Simulation summary

Q: What does r2SCAN+rVV10 give for NiSb2Te5 (space group R-3)?
A: The net magnetic moment is 0.0 μB/atom.

Task: estimate the r²SCAN result for SnCF8 (space group Pc).
Answer: net magnetic moment 0.0 μB/atom

Task: estimate the SCAN result for Be19SiO2N10 (space group P6_3/mmc).
Answer: net magnetic moment 0.0 μB/atom

Task: estimate the r²SCAN result for YFe2RuB2 (space group R-3m).
Answer: net magnetic moment 0.7 μB/atom

Task: estimate the r2SCAN+U+rVV10 result for BiNi2AlO6 (space group P4/nmm).
Answer: net magnetic moment 0.0 μB/atom

Q: What does r²SCAN give for Ti2Ni9Si (space group R-3m)?
A: The net magnetic moment is 0.0 μB/atom.

Q: What does r²SCAN give for Fe6Pd (space group I4/mmm)?
A: The net magnetic moment is 2.4 μB/atom.

Q: What does r2SCAN+rVV10 give for Ti5Te6 (space group C2/m) (remark: the magnetic order is undecided)?
A: The net magnetic moment is 0.0 μB/atom.

Task: estimate the r²SCAN result for FeSi3 (space group Pbam).
Answer: net magnetic moment 0.0 μB/atom

Task: estimate the r²SCAN result for TaMoO4 (space group P2/c).
Answer: net magnetic moment 0.2 μB/atom

Task: estimate the r2SCAN+rVV10 result for Pd5Te3 (space group P21).
Answer: net magnetic moment 0.0 μB/atom

Q: What does r²SCAN give for NdYSc2O6 (space group Pm) (remark: 4f moments left out)?
A: The net magnetic moment is 0.0 μB/atom.

Q: What does GGA-PBEsol give for Ac2CoN2 (space group I4/mmm)?
A: The net magnetic moment is 0.3 μB/atom.

Q: What does r²SCAN give for (NH4)3Ta3Cl10 (space group R-3m)?
A: The net magnetic moment is 0.0 μB/atom.

Task: estimate the r2SCAN+U result for CoHf2O5 (space group Cmc2_1).
Answer: net magnetic moment 0.0 μB/atom

Task: estimate the r²SCAN result for Fe3Co4Zn (space group P4/mbm).
Answer: net magnetic moment 1.9 μB/atom

Q: What does r²SCAN give for AlSiCN (space group Pna2_1)?
A: The net magnetic moment is 0.0 μB/atom.

Q: What does r2SCAN+rVV10 give for Sn2Ge2Sb5 (space group P-3m1)?
A: The net magnetic moment is 0.0 μB/atom.

Task: estimate the r²SCAN result for V2Mn2Fe2GeSi4 (space group Ibam).
Answer: net magnetic moment 0.0 μB/atom

Q: What does r²SCAN give for Ag3PdGaO4 (space group P2_1/m)?
A: The net magnetic moment is 0.0 μB/atom.

Task: estimate the r²SCAN result for Ti6MnGe (space group P-4).
Answer: net magnetic moment 0.1 μB/atom

Q: What does r²SCAN give for Sr2RuIO6 (space group P-1) (remark: the magnetic order is undecided)?
A: The net magnetic moment is 0.1 μB/atom.

Task: estimate the r²SCAN result for ordered W0.5Mo0.5Si2 (space group P4/mmm).
Answer: net magnetic moment 0.0 μB/atom

Task: estimate the r²SCAN result for BaFe2GeSe6 (space group P4/ncc).
Answer: net magnetic moment 0.0 μB/atom

Q: What does r2SCANh give for Lu2MgTaO5N (space group Pc)?
A: The net magnetic moment is 0.0 μB/atom.

Task: estimate the r2SCAN+rVV10 result for Mo2SiO7 (space group P4/mbm).
Answer: net magnetic moment 0.2 μB/atom

Task: estimate the r2SCAN+U+rVV10 result for Li2CrSi4O10 (space group P-1).
Answer: net magnetic moment 0.0 μB/atom

Task: estimate the r²SCAN result for Sr3WCr2MnCu2 (space group P-3m1).
Answer: net magnetic moment 0.0 μB/atom

Task: estimate the r²SCAN result for FeCo2Ni (space group P-3m1).
Answer: net magnetic moment 1.8 μB/atom

Q: What does r2SCAN+rVV10 give for YAuF6 (space group P4/mnc)?
A: The net magnetic moment is 0.0 μB/atom.

Q: What does r2SCAN+U give for Cu7PdO6 (space group C2/m)?
A: The net magnetic moment is 0.0 μB/atom.

Task: estimate the r²SCAN result for Li2Ru2BAs2 (space group I4/mmm).
Answer: net magnetic moment 0.0 μB/atom